1. tantalum (Ta) (Im-3m), shear plane (123), shear direction [11-1], remaining stresses zero: DFT-r2SCAN minimum phonon frequency over q-points commensurate with a small supercell at a shear strain of 8.8% (excluding acoustic modes at Γ, imaginary given as negative) 1.35 THz
2. SiC (P63mc), 4H polytype, in tension along [2-1-13], other stresses relaxed: DFT-r2SCAN lowest normal-mode frequency of a small supercell at tensile strain ε = 15% (centre-of-mass translations omitted, negative for an unstable mode) 5.09 THz
3. Cu (Fm-3m), under a constant hydrostatic tension of 2 GPa, in shear on (111) along [11-2], other stresses relaxed, stress and strain counted from the hydrostatic state: DFT-r2SCAN minimum phonon frequency over q-points commensurate with a small supercell at a shear strain of 10.5% (excluding acoustic modes at Γ, imaginary given as negative) 2.23 THz
4. scandium trialuminide (Al3Sc) (Pm-3m), ordered fcc (L1_2), tensile axis ∥ [110], σij = 0 except for the axial component: DFT-r2SCAN lowest normal-mode frequency of a small supercell at tensile strain ε = 15% (centre-of-mass translations omitted, negative for an unstable mode) 0.88 THz
5. aluminum (Al) (Fm-3m), isotropic in-plane tensile strain, (111) orientation, out-of-plane lattice spacing optimized: DFT-r2SCAN lowest vibrational frequency of a small supercell biaxially strained by 10% (rigid translations removed, imaginary shown as negative) 1.49 THz
6. CoAl (Pm-3m), in tension along [111], other stresses relaxed: DFT-r2SCAN (remark: run without spin, though a magnetic state lies lower at the highest stress) lowest normal-mode frequency of a small supercell at tensile strain ε = 20% (centre-of-mass translations omitted, negative for an unstable mode) 2.19 THz
7. Ru (P63/mmc), under a constant hydrostatic tension of 2 GPa, in tension along [0001], other stresses relaxed, stress and strain counted from the hydrostatic state: DFT-r2SCAN lowest normal-mode frequency of a small supercell at tensile strain ε = 5% (centre-of-mass translations omitted, negative for an unstable mode) 2.68 THz
8. CoSi2 (Fm-3m), fluorite-type structure, in shear on (001) along [110], other stresses relaxed: DFT-r2SCAN minimum phonon frequency over q-points commensurate with a small supercell at a shear strain of 10.5% (excluding acoustic modes at Γ, imaginary given as negative) 0.81 THz
9. iridium (Ir) (Fm-3m), shear plane (111), shear direction [11-2], remaining stresses zero: DFT-r2SCAN (remark: past the first instability in r2SCAN) minimum phonon frequency over q-points commensurate with a small supercell at a shear strain of 12.2% (excluding acoustic modes at Γ, imaginary given as negative) -1.36 THz
10. alumina (Al2O3) (R-3c), α-Al2O3 structure type, biaxial tension, εxx = εyy, σzz = 0, z ⊥ (10-10): DFT-r2SCAN (remark: past the first instability in r2SCAN) lowest vibrational frequency of a small supercell biaxially strained by 9.4% (rigid translations removed, imaginary shown as negative) -2.58 THz
11. purple plague (AuAl2) (Fm-3m), fluorite structure, (001)[100] shear, other stress components relaxed: DFT-r2SCAN (remark: the structure may change to another form before the highest stress) minimum phonon frequency over q-points commensurate with a small supercell at a shear strain of 17.5% (excluding acoustic modes at Γ, imaginary given as negative) 1.01 THz
12. gallium oxide (Ga2O3) (C2/m), β-Ga2O3 structure, b < c < a, β = 104°, uniaxial compression along [010], all other stress components relaxed: DFT-r2SCAN (remark: past the first instability in r2SCAN) frequency of the softest non-translational phonon mode in a small supercell under 12% compressive strain (negative values denote imaginary modes) 2.59 THz, frequency of the softest non-translational phonon mode in a small supercell under 20% compressive strain (negative values denote imaginary modes) -4.48 THz, frequency of the softest non-translational phonon mode in a small supercell under 30% compressive strain (negative values denote imaginary modes) -10.04 THz
13. indium phosphide (InP) (F-43m), shear plane (110), shear direction [1-10], remaining stresses zero: DFT-r2SCAN minimum phonon frequency over q-points commensurate with a small supercell at a shear strain of 42% (excluding acoustic modes at Γ, imaginary given as negative) 0.70 THz
14. tungsten carbide (WC) (P-6m2), WC-type, uniaxial tension along [2-1-10], other stress components relaxed: DFT-r2SCAN lowest normal-mode frequency of a small supercell at tensile strain ε = 20% (centre-of-mass translations omitted, negative for an unstable mode) 3.40 THz
15. carbon (C) (Fd-3m), under uniaxial tension along [110], all other stress components relaxed: DFT-r2SCAN (remark: past the first instability in r2SCAN) lowest normal-mode frequency of a small supercell at tensile strain ε = 20% (centre-of-mass translations omitted, negative for an unstable mode) 11.68 THz
16. Si (Fd-3m), in shear on (111) along [11-2], other stresses relaxed: DFT-r2SCAN minimum phonon frequency over q-points commensurate with a small supercell at a shear strain of 28% (excluding acoustic modes at Γ, imaginary given as negative) 3.51 THz
17. MgO (Fm-3m), in shear on (110) along [001], other stresses relaxed: DFT-r2SCAN (remark: past the first instability in r2SCAN) minimum phonon frequency over q-points commensurate with a small supercell at a shear strain of 31.5% (excluding acoustic modes at Γ, imaginary given as negative) 1.77 THz
18. tantalum nitride (TaN) (P-6m2), WC-type phase, hydrostatically compressed to 4 GPa, then stretched along [0001], other stresses kept at their preload values, stress and strain measured from the preloaded state: DFT-r2SCAN (remark: past the first instability in r2SCAN) lowest normal-mode frequency of a small supercell at tensile strain ε = 17.5% (centre-of-mass translations omitted, negative for an unstable mode) -5.82 THz, lowest normal-mode frequency of a small supercell at tensile strain ε = 27.5% (centre-of-mass translations omitted, negative for an unstable mode) -14.11 THz
19. platinum (Pt) (Fm-3m), shear plane (110), shear direction [001], remaining stresses zero: DFT-r2SCAN (remark: a lower, probably false magnetic state was set aside) minimum phonon frequency over q-points commensurate with a small supercell at a shear strain of 3.5% (excluding acoustic modes at Γ, imaginary given as negative) 1.91 THz
20. titanium nitride (TiN) (Fm-3m), strained along the (111) plane normal, no lateral cell relaxation: DFT-r2SCAN lowest normal-mode frequency of a small supercell at tensile strain ε = 9% (centre-of-mass translations omitted, negative for an unstable mode) 2.25 THz, lowest normal-mode frequency of a small supercell at tensile strain ε = 12% (centre-of-mass translations omitted, negative for an unstable mode) -0.77 THz
21. Au (Fm-3m), in shear on (111) along [-1-12], other stresses relaxed: DFT-r2SCAN minimum phonon frequency over q-points commensurate with a small supercell at a shear strain of 7% (excluding acoustic modes at Γ, imaginary given as negative) 1.14 THz
22. germanium (Ge) (Fd-3m), uniaxial tension along [111] superimposed on a constant hydrostatic pressure of 4 GPa, other stress components relaxed, stress and strain relative to the hydrostatic state: DFT-r2SCAN lowest normal-mode frequency of a small supercell at tensile strain ε = 17.5% (centre-of-mass translations omitted, negative for an unstable mode) 2.06 THz
23. AlN (P63mc), wurtzite structure, in biaxial tension in (0001), equal strains in the plane, free along its normal: DFT-r2SCAN lowest vibrational frequency of a small supercell biaxially strained by 7% (rigid translations removed, imaginary shown as negative) 6.11 THz
24. gallium nitride (GaN) (P6_3mc), WZ structure, constant hydrostatic P = 8 GPa, (0001)[1-100] shear loading, other σij relaxed, stress and strain referenced to the unsheared crystal at P: DFT-r2SCAN minimum phonon frequency over q-points commensurate with a small supercell at a shear strain of 31.5% (excluding acoustic modes at Γ, imaginary given as negative) 1.20 THz
25. ruthenium monosilicide (RuSi) (Pm-3m), under uniaxial tension along [100], all other stress components relaxed: DFT-r2SCAN lowest normal-mode frequency of a small supercell at tensile strain ε = 7.5% (centre-of-mass translations omitted, negative for an unstable mode) 1.67 THz
26. hafnium oxide (HfO2) (P2_1/c), baddeleyite form with β = 100° and a < b < c, compressive strain applied along [001], remaining strain components free to relax: DFT-r2SCAN (remark: past the first instability in r2SCAN) frequency of the softest non-translational phonon mode in a small supercell under 20% compressive strain (negative values denote imaginary modes) -3.70 THz, frequency of the softest non-translational phonon mode in a small supercell under 22% compressive strain (negative values denote imaginary modes) -8.42 THz
27. zinc oxide (ZnO) (P6_3mc), hexagonal wurtzite, shear plane (10-10), shear direction [-12-10], cell otherwise free to deform: DFT-r2SCAN minimum phonon frequency over q-points commensurate with a small supercell at a shear strain of 21% (excluding acoustic modes at Γ, imaginary given as negative) 1.89 THz
28. gallium arsenide (GaAs) (F-43m), strained along the (111) plane normal, no lateral cell relaxation: DFT-r2SCAN lowest normal-mode frequency of a small supercell at tensile strain ε = 9% (centre-of-mass translations omitted, negative for an unstable mode) 2.21 THz, lowest normal-mode frequency of a small supercell at tensile strain ε = 12% (centre-of-mass translations omitted, negative for an unstable mode) 1.93 THz
29. calcium fluoride (CaF2) (Fm-3m), CaF2 prototype, tensile axis ∥ [110], all other σij = 0: DFT-r2SCAN lowest normal-mode frequency of a small supercell at tensile strain ε = 7.5% (centre-of-mass translations omitted, negative for an unstable mode) 2.66 THz, lowest normal-mode frequency of a small supercell at tensile strain ε = 10% (centre-of-mass translations omitted, negative for an unstable mode) 1.59 THz
30. ruthenium aluminide (RuAl) (Pm-3m), [100] compression with full transverse and shear relaxation: DFT-r2SCAN (remark: past the first instability in r2SCAN) frequency of the softest non-translational phonon mode in a small supercell under 18% compressive strain (negative values denote imaginary modes) -1.62 THz, frequency of the softest non-translational phonon mode in a small supercell under 19% compressive strain (negative values denote imaginary modes) -3.46 THz